According to r²SCAN+rVV10, the reaction O-H* + Ru(tmm)(CO)3 → O-Ru(CO)3(tmm·H)* (Ru(tmm)(CO)3 = tricarbonyl(trimethylenemethane)ruthenium) at a full inhibitor layer of trimethoxy(phenyl)silane (bound by SiPh(OMe)3 + H* → SiC8H11O2* + CH4O; 2.1 per nm²), less one molecule per cell, on amorphous SiO$_{2}$ surface with an OH density of 4.1 nm⁻² (in-plane cell area 1.45 nm²) (remark: not checked against measurements; from a constrained structure, not a true saddle; one patch of a glass that a learned potential made; the reference layer relaxed to a lower form; the slab has a lower form) has an apparent activation energy relative to the separated reactants of 0.88 eV, an activation barrier from the adsorbed state of 1.66 eV and a change in transition-state energy on inhibition, inhibited minus uninhibited, most favourable site on each surface of 0.71 eV.